First-principles data

We ran r2SCAN+rVV10 on wurtzite GaN with Zn on 16.7% of the cation sites and Zr on 16.7% of the cation sites ((0001) film at +2% biaxial strain, one quasi-random Ga32Zn8Zr8N48 cell, single domain) (remark: not checked against measurements) and found that its piezoelectric tensor element e33 is 2.26 C/m², its piezoelectric tensor element e31 is -0.34 C/m², its piezoelectric tensor element e15 is -0.18 C/m² and its clamped-film piezoelectric coefficient e31,f is -1.37 C/m².

We ran r2SCAN+rVV10 on wurtzite-type Ga0.75Sc0.25N with lutetium substituted on 2.08% of the cation sites (zero pressure, one Ga35Sc12LuN48 SQS, single-domain state) (remark: not checked against measurements) and found that its piezoelectric tensor element e33 is 1.57 C/m², its piezoelectric tensor element e31 is -0.53 C/m², its piezoelectric tensor element e15 is -0.28 C/m² and its clamped-film piezoelectric coefficient e31,f is -1.26 C/m².

We ran GGA-PBEsol on Hf0.5Zr0.5O2 in the polar orthorhombic Pca2_1 structure with Al replacing 3.12% and Ga replacing 3.12% of the cations, charge-balanced by vacancies on 1.56% of the O sites (0 GPa, Hf15Zr15AlGaO63 quasirandom supercell, single configuration, single domain, 1-axis on the long axis, 3-axis on the polarization vector as defined from cubic fluorite) (remark: not checked against measurements) and found that its piezoelectric tensor element e33 is -1.44 C/m², its piezoelectric tensor element e31 is -1.74 C/m², its piezoelectric tensor element e32 is -1.63 C/m², its piezoelectric tensor element e15 is -0.37 C/m² and its piezoelectric tensor element e24 is 1.01 C/m².

We ran r²SCAN on wurtzite-type AlN with zinc substituted on 8.33% and tin on 8.33% of the cation sites (zero pressure, one Al40Zn4Sn4N48 SQS, single-domain state) (remark: not checked against measurements) and found that its piezoelectric tensor element e33 is 1.51 C/m², its piezoelectric tensor element e31 is -0.60 C/m², its piezoelectric tensor element e15 is -0.34 C/m² and its clamped-film piezoelectric coefficient e31,f is -1.05 C/m².